Al3Sc (Pm-3m), P migration by the interstitial mechanism, under 1 bar of P2, as if the solution stayed dilute and no compound formed by RPBE + harmonic transition-state theory on rescaled r2SCAN geometries and vibrations (remark: not checked against measurements) => log₁₀[Φ/(atoms m⁻¹ s⁻¹)] at 400 °C -2.4
Ta (P42/mnm), S migration by the interstitial mechanism, in the fastest direction, along [001], under 1 bar each of H2S and H2, as if the solution stayed dilute and no compound formed by r2SCAN+rVV10 + harmonic transition-state theory on rescaled r2SCAN geometries and vibrations (remark: not checked against measurements; beyond the dilute limit, so only a formal value) => log₁₀[Φ/(atoms m⁻¹ s⁻¹)] at 100 °C 13.0, log₁₀[Φ/(atoms m⁻¹ s⁻¹)] at 400 °C 15.7, log₁₀[Φ/(atoms m⁻¹ s⁻¹)] at 800 °C 17.0
RuSi (Pm-3m, #221), bromine interstitial migration, on the way Br takes a site of Si and pushes that atom out, under 1 bar of Br2, as if the solution stayed dilute and no compound formed by PBEsol + harmonic transition-state theory on rescaled r2SCAN geometries and vibrations (remark: not checked against measurements; the small cell strains the interstitial, raising its energy; the small cell strains the saddle, raising its energy; one saddle of the network is mostly a move of host atoms, with an assumed prefactor; the barrier differs much at the rougher settings that chose the path) => log₁₀[Φ/(atoms m⁻¹ s⁻¹)] at 100 °C -136.2, log₁₀[Φ/(atoms m⁻¹ s⁻¹)] at 400 °C -67.6, log₁₀[Φ/(atoms m⁻¹ s⁻¹)] at 800 °C -35.8
TiAl3 (I4/mmm), S migration by the interstitial mechanism, in the fastest direction, within the (001) plane, under 1 bar each of H2S and H2, as if the solution stayed dilute and no compound formed by RPBE + harmonic transition-state theory on rescaled r2SCAN geometries and vibrations (remark: not checked against measurements; one saddle of the network is mostly a move of host atoms, with an assumed prefactor) => log₁₀[Φ/(atoms m⁻¹ s⁻¹)] at 100 °C -19.9, log₁₀[Φ/(atoms m⁻¹ s⁻¹)] at 400 °C -2.4, log₁₀[Φ/(atoms m⁻¹ s⁻¹)] at 800 °C 5.8
Ti2N (P42/mnm, #136), boron interstitial migration, in the fastest direction, along [001], under 1 bar each of B2H6 and H2, as if the solution stayed dilute and no compound formed by PBEsol + harmonic transition-state theory on rescaled r2SCAN geometries and vibrations (remark: not checked against measurements; one saddle of the network is mostly a move of host atoms, with an assumed prefactor; beyond the dilute limit, so only a formal value) => log₁₀[Φ/(atoms m⁻¹ s⁻¹)] at 100 °C 14.2, log₁₀[Φ/(atoms m⁻¹ s⁻¹)] at 400 °C 20.0, log₁₀[Φ/(atoms m⁻¹ s⁻¹)] at 800 °C 22.8
NbAl3 (I4/mmm, #139), nitrogen interstitial migration, in the fastest direction, within the (001) plane, under 1 bar of N2, as if the solution stayed dilute and no compound formed by r2SCAN+rVV10 + harmonic transition-state theory on rescaled r2SCAN geometries and vibrations (remark: not checked against measurements) => log₁₀[Φ/(atoms m⁻¹ s⁻¹)] at 100 °C -6.6, log₁₀[Φ/(atoms m⁻¹ s⁻¹)] at 400 °C 4.4, log₁₀[Φ/(atoms m⁻¹ s⁻¹)] at 800 °C 9.6
W (Im-3m, #229), argon interstitial migration, under 1 bar of Ar, as if the solution stayed dilute and no compound formed by r2SCAN+rVV10 + harmonic transition-state theory on rescaled r2SCAN geometries and vibrations (remark: not checked against measurements; the small cell strains the interstitial, raising its energy; the small cell strains the saddle, raising its energy) => log₁₀[Φ/(atoms m⁻¹ s⁻¹)] at 100 °C -196.7, log₁₀[Φ/(atoms m⁻¹ s⁻¹)] at 400 °C -102.4, log₁₀[Φ/(atoms m⁻¹ s⁻¹)] at 800 °C -58.6
RuTi (Pm-3m, #221), chlorine interstitial migration, under 1 bar of Cl2, as if the solution stayed dilute and no compound formed by r2SCAN + harmonic transition-state theory (remark: not checked against measurements) => log₁₀[Φ/(atoms m⁻¹ s⁻¹)] at 100 °C -68.5, log₁₀[Φ/(atoms m⁻¹ s⁻¹)] at 400 °C -30.1, log₁₀[Φ/(atoms m⁻¹ s⁻¹)] at 800 °C -12.3
ZrN (Fm-3m, #225), sulfur interstitial migration, at rest S takes a site of N and pushes that atom out, under 1 bar each of H2S and H2, as if the solution stayed dilute and no compound formed by r2SCAN + harmonic transition-state theory (remark: not checked against measurements; the lowest interstitial has a host atom off its site, which may take a high barrier to reach; in the undisturbed crystal it would dissolve less, bind to vacancies much more strongly and perhaps move faster; the small cell strains the interstitial, raising its energy; the small cell strains the saddle, raising its energy; a lower path may have been missed) => log₁₀[Φ/(atoms m⁻¹ s⁻¹)] at 100 °C -97.0, log₁₀[Φ/(atoms m⁻¹ s⁻¹)] at 400 °C -45.0, log₁₀[Φ/(atoms m⁻¹ s⁻¹)] at 800 °C -20.8